{"compound": "Zr3In", "space_group": "P6_3/mmc", "system": "neutral Zr on the In site (site 1 of 2), 32-atom simulation cell, Zr-rich chemical potentials", "method": "PET-OMat-S (machine-learned potential)", "E_form [eV]": 0.26}